DFT results

Formula, Symmetry, System, Method, Remark, Result
ordered YAs0.25Sb0.75, Cmmm, -, DFT-HSE06, -, V/N 28.4 Å³/atom
AuCu I, -, under uniaxial strain of +2% in the [100] direction, AM05, -, average DOS within approximately ±0.2 eV of the Fermi level 0.280 states/eV per atom; mean Fermi speed 9.805 10⁵ m/s; longitudinal stress in uniaxial tension (+) or compression (−) 1.201 GPa
ordered Mg0.25Cd0.25Hg0.5S, I-42m, -, r2SCAN+SOC, doubtful: it includes the strain energy of another functional's geometry, heat of formation -0.74 eV atom⁻¹
TaPtGe, P2_1/m, at the lattice parameters of VPtGe, DFT-HSE06, -, calculated electronic band gap 0.00 eV
AgAu2Cu2, C2/m, -, DFT-r2SCAN, -, theoretical density 13.77 g/cm^3; mean NN distance 2.642 angstrom; a-axis length 8.385 angstrom; lattice parameter b 4.068 angstrom; lattice parameter c 5.817 angstrom; interaxial angle β in the conventional cell 130.1 °
Au2InSn, Pm, -, MACE-MPA-0 (machine-learned potential), -, Hill shear modulus 9.88 GPa; E_Hill 28.15 GPa; Poisson's ratio (Voigt–Reuss–Hill average) 0.424; longitudinal sound velocity v_l (polycrystalline) 2.531 km s⁻¹; transverse elastic wave velocity in the polycrystal 0.919 km s⁻¹; θ_D^el 110.5 K
Pt3Pd6Tl2Cd, C2/m, -, optB88-vdW, -, average DOS within approximately ±0.4 eV of the Fermi level 0.811 states/eV per atom
Ti3Cu, Pm-3n, -, MS2, doubtful: it includes the strain energy of another functional's geometry, heat of formation -0.05 eV atom⁻¹
ordered CdS0.4Se0.4Te0.2, I-4m2, -, PET-OMat-S (machine-learned potential), -, Hill shear modulus 15.73 GPa; E_Hill 42.28 GPa; second-order elastic constant C11 71.80 GPa; second-order elastic constant C12 25.91 GPa; second-order elastic constant C13 38.87 GPa; second-order elastic constant C33 55.94 GPa
Cs2SrSn2Se3S, Cm, -, PET-MAD-S 1.6 (machine-learned potential), -, bulk modulus B_0 21 GPa
Al2B3N5, R3m, (0001) in-plane biaxial strain of -0.75%, DFT-HSE06, -, calculated electronic band gap 3.92 eV
CsAuSe, Cmcm, -, WC, doubtful: it includes the strain energy of another functional's geometry, heat of formation -0.71 eV atom⁻¹
Ca5As7P, Cm, -, DFT-HSE06, doubtful: it includes the strain energy of another functional's geometry, formation energy referenced to the C2/m phases of Ca5P8 and Ca5As8 -9.369 meV atom⁻¹
FeRhCoSi, F-43m, -1% uniaxial strain along [001], PBEsol+DMFT, -, largest persistent d-electron local moment in the paramagnet 2.684 μB; largest instantaneous d-electron local moment 2.848 μB
ordered In0.5Ga0.5YN2, R3m, -, DFT-r2SCAN, -, lowest Γ-point phonon frequency excluding acoustic modes (imaginary reported as negative) 44.38 cm^-1
Sc3AsS2, P-3m1, -, DFT-PBEsol, -, bulk modulus B_0 102 GPa